an adlayer of N(CH3)2 on Mo(111), 1.2 nm² cell by rev-vdW-DF2 (remark: a forced packing, past saturation) -> mean formation energy per adsorbate (6.7 per nm², against CH4(g), NH3(g) and H2(g)) 1.43 eV, mean formation energy per adsorbate (7.5 per nm², against CH4(g), NH3(g) and H2(g)) 1.95 eV
adsorbed layer of SiH3 on Si-terminated Mo5Si3(110), 1.01 nm² cell by r²SCAN+rVV10//rev-vdW-DF2 (remark: not checked against measurements; at best metastable in rev-vdW-DF2; a forced packing, past saturation) -> mean formation energy per adsorbate (9.9 per nm², against SiH4(g) and H2(g)) -0.06 eV
an adlayer of NH on Co/Si-terminated CoSi2(110), 1.21 nm² cell by rev-vdW-DF2 (remark: not checked against measurements; the surface itself rearranges; a structure isn't fully relaxed; may be far too high, as forms that rebuild the surface were set aside) -> mean formation energy per adsorbate (14.8 per nm², against NH3(g) and H2(g)) -0.12 eV
an adlayer of NH2 on Al/Rh-terminated RhAl(110), 1.01 nm² cell by optB88-vdW//rev-vdW-DF2 (remark: not checked against measurements; the surface itself rearranges; at best metastable in rev-vdW-DF2; a forced packing, past saturation) -> mean formation energy per adsorbate (15.8 per nm², against NH3(g) and H2(g)) 0.31 eV